First-principles data

r²SCAN and r²SCAN+rVV10 run on CrO3 (chromium trioxide) (Ama2) (remark: signs depend on the cell's orientation) finished: ions' part of the Pockels coefficient (r51) = -1.00 pm/V, ions' part of the Pockels coefficient (r13) = 0.53 pm/V, ions' part of the Pockels coefficient (r42) = 1.04 pm/V, ions' part of the Pockels coefficient (r33) = 0.25 pm/V, ions' part of the Pockels coefficient (r23) = 0.19 pm/V
DFT-r2SCAN run on LiZnN (F-43m) (remark: signs depend on the cell's orientation) finished: ions' part of the Pockels coefficient (r41) = 2.65 pm/V
DFT-r2SCAN run on Ca2TaN3 (Cmc21) (remark: signs depend on the cell's orientation) finished: ions' part of the Pockels coefficient (r23) = -0.71 pm/V, ions' part of the Pockels coefficient (r42) = -0.69 pm/V, ions' part of the Pockels coefficient (r33) = -0.47 pm/V, ions' part of the Pockels coefficient (r13) = -0.53 pm/V, ions' part of the Pockels coefficient (r51) = -0.17 pm/V
DFT-r2SCAN run on BaCa2WN4 (Pmn2_1) (remark: signs depend on the cell's orientation) finished: ions' part of the Pockels coefficient (r33) = 2.53 pm/V, ions' part of the Pockels coefficient (r51) = -0.58 pm/V, ions' part of the Pockels coefficient (r42) = -0.72 pm/V, ions' part of the Pockels coefficient (r13) = -0.57 pm/V, ions' part of the Pockels coefficient (r23) = -0.50 pm/V
DFT-r2SCAN run on ordered AgTe0.5S1.5 (Cc) (remark: signs depend on the cell's orientation) finished: ions' part of the Pockels coefficient (r33) = 6.07 pm/V, ions' part of the Pockels coefficient (r21) = -1.24 pm/V, ions' part of the Pockels coefficient (r62) = -0.71 pm/V, ions' part of the Pockels coefficient (r53) = -0.35 pm/V, ions' part of the Pockels coefficient (r31) = 0.03 pm/V, ions' part of the Pockels coefficient (r11) = 0.15 pm/V
DFT-r2SCAN run on Ag2SiS3 (Cmc2_1) (remark: signs depend on the cell's orientation) finished: ions' part of the Pockels coefficient (r51) = 2.38 pm/V, ions' part of the Pockels coefficient (r13) = 1.17 pm/V, ions' part of the Pockels coefficient (r42) = 0.80 pm/V, ions' part of the Pockels coefficient (r23) = 0.59 pm/V, ions' part of the Pockels coefficient (r33) = -1.35 pm/V
DFT-r2SCAN run on IrAsS (Pca21) (remark: signs depend on the cell's orientation) finished: ions' part of the Pockels coefficient (r33) = 0.16 pm/V, ions' part of the Pockels coefficient (r23) = 0.03 pm/V, ions' part of the Pockels coefficient (r42) = -0.03 pm/V, ions' part of the Pockels coefficient (r13) = 0.03 pm/V, ions' part of the Pockels coefficient (r51) = 0.01 pm/V
r²SCAN and r²SCAN+rVV10 run on NH4NaSO4·2H2O (P212121) (remark: signs depend on the cell's orientation) finished: ions' part of the Pockels coefficient (r41) = 0.65 pm/V, ions' part of the Pockels coefficient (r52) = 0.21 pm/V, ions' part of the Pockels coefficient (r63) = -0.16 pm/V
DFT-r2SCAN run on langasite-type CTGS (remark: signs depend on the cell's orientation) finished: ions' part of the Pockels coefficient (r11) = 0.68 pm/V, ions' part of the Pockels coefficient (r41) = -0.16 pm/V
r²SCAN and r²SCAN+rVV10 run on Ba2Sr2BiSbO (I4mm) (remark: signs depend on the cell's orientation) finished: ions' part of the Pockels coefficient (r13) = 3.57 pm/V, ions' part of the Pockels coefficient (r33) = -0.86 pm/V, ions' part of the Pockels coefficient (r51) = 0.50 pm/V
DFT-r2SCAN run on BiAlTeO6 (P312) (remark: signs depend on the cell's orientation) finished: ions' part of the Pockels coefficient (r22) = 1.53 pm/V, ions' part of the Pockels coefficient (r41) = -0.80 pm/V
DFT-r2SCAN run on brownmillerite Sr2In2O5 (Ima2) (remark: signs depend on the cell's orientation) finished: ions' part of the Pockels coefficient (r33) = -2.96 pm/V, ions' part of the Pockels coefficient (r13) = 0.91 pm/V, ions' part of the Pockels coefficient (r51) = 0.79 pm/V, ions' part of the Pockels coefficient (r23) = 0.44 pm/V, ions' part of the Pockels coefficient (r42) = 0.39 pm/V
r²SCAN and r²SCAN+rVV10 run on AgP3Se6 (C2) (remark: signs depend on the cell's orientation) finished: ions' part of the Pockels coefficient (r22) = -18.1 pm/V, ions' part of the Pockels coefficient (r41) = -17.8 pm/V, ions' part of the Pockels coefficient (r61) = -9.49 pm/V, ions' part of the Pockels coefficient (r52) = -1.48 pm/V, ions' part of the Pockels coefficient (r43) = 0.89 pm/V, ions' part of the Pockels coefficient (r32) = -0.22 pm/V
DFT-r2SCAN run on Sn2(PO4)Cl (tin(II) chloride phosphate) (Ama2) (remark: signs depend on the cell's orientation) finished: ions' part of the Pockels coefficient (r23) = -5.35 pm/V, ions' part of the Pockels coefficient (r13) = -2.34 pm/V, ions' part of the Pockels coefficient (r51) = 1.34 pm/V, ions' part of the Pockels coefficient (r33) = -1.15 pm/V, ions' part of the Pockels coefficient (r42) = -0.18 pm/V
r²SCAN and r²SCAN+rVV10 run on ZnGa2Te3S (P1) (remark: signs depend on the cell's orientation) finished: ions' part of the Pockels coefficient (r41) = 0.34 pm/V, ions' part of the Pockels coefficient (r63) = 0.27 pm/V, ions' part of the Pockels coefficient (r52) = 0.30 pm/V, ions' part of the Pockels coefficient (r23) = 0.39 pm/V, ions' part of the Pockels coefficient (r11) = 0.41 pm/V, ions' part of the Pockels coefficient (r51) = -0.68 pm/V
DFT-r2SCAN run on SrZnOS (strontium zinc oxysulfide) (P6_3mc) (remark: signs depend on the cell's orientation) finished: ions' part of the Pockels coefficient (r33) = 1.92 pm/V, ions' part of the Pockels coefficient (r13) = 0.27 pm/V, ions' part of the Pockels coefficient (r51) = 0.11 pm/V